{"compound": "β-phase ZrF4(-111)", "system": "reaction Zr(acac)2* + F* + Sn(acac)2(g) → Zr(acac)3* + SnF(acac)(g) at a top Zr atom (originally bonded to 6 F), 1.80 nm² surface cell", "method": "HSE06-D3(BJ)//r2SCAN+rVV10", "remark": "not checked against measurements", "reaction energy ΔE for taking up the ligand [eV]": -0.17}
{"compound": "bixbyite-structure In2O3(111) fluorinated to 3.4 F per nm²", "system": "reaction In* + F* + C2H6(g) → In(C2H5)* + HF(g) at a top In atom (originally bonded to 3 O and 3 F), 1.78 nm² surface cell", "method": "r2SCAN+rVV10", "remark": "not checked against measurements; a state may be metastable", "reaction energy ΔE for taking up the ligand [eV]": 2.08}
{"compound": "MgCl2 (10-14) surface", "system": "reaction Mg* + CO(g) → Mg(CO)* at a top Mg atom (originally bonded to 5 Cl), 1.56 nm² surface cell", "method": "rev-vdW-DF2//r2SCAN+rVV10", "remark": "not checked against measurements", "reaction energy ΔE for taking up the ligand [eV]": -0.38}
{"compound": "fivefold-coordinated site on the α-AlF3 (01-12) surface", "system": "reaction Al(acac)2* + F* + Hacac(g) → Al(acac)3* + HF(g) at a top Al atom (originally bonded to 5 F), 1.92 nm² surface cell", "method": "HSE06-D3(BJ)//r2SCAN+rVV10", "remark": "not checked against measurements; a state may be metastable", "reaction energy ΔE for taking up the ligand [eV]": 1.30}
{"compound": "HfF4 (100) surface", "system": "reaction Hf(NMe2)* + F* + Ga(NMe2)3(g) → Hf(NMe2)2* + GaF(NMe2)2(g) at a top Hf atom (originally bonded to 6 F), 1.52 nm² surface cell", "method": "HSE06-D3(BJ)//r2SCAN+rVV10", "remark": "not checked against measurements; a state may be metastable", "reaction energy ΔE for taking up the ligand [eV]": 0.31}
{"compound": "clean monoclinic ZrO2(-111) surface", "system": "reaction Zr* + Htfac(g) → Zr(tfac)* + H* (on O) (tfac = trifluoroacetylacetonate) at a top Zr atom (originally bonded to 6 O), 1.33 nm² surface cell", "method": "RPBE//r2SCAN+rVV10", "remark": "not checked against measurements", "reaction energy ΔE for taking up the ligand [eV]": -0.86}
{"compound": "InF3 (01-12) surface", "system": "reaction In(hfac)* + F* + Hhfac(g) → In(hfac)2* + HF(g) at a top In atom (originally bonded to 6 F), 1.17 nm² surface cell", "method": "r2SCAN+rVV10", "remark": "not checked against measurements; a state may be metastable; crowded by its periodic images", "reaction energy ΔE for taking up the ligand [eV]": 0.37}
{"compound": "α-Al2O3(0001) slab with a fluorinated surface holding 10.2 F per nm²", "system": "reaction Al(CH3)2* + F* + Al(CH3)3(g) → Al(CH3)3* + AlF(CH3)2(g) at a top Al atom (originally bonded to 3 F and 3 O), reconstructed surface, 1.37 nm² cell", "method": "rev-vdW-DF2//r2SCAN+rVV10", "remark": "not checked against measurements; a state may be metastable; the starting site has a lower form; the surface has many rebuilt forms, and lower ones may exist", "reaction energy ΔE for taking up the ligand [eV]": 0.01}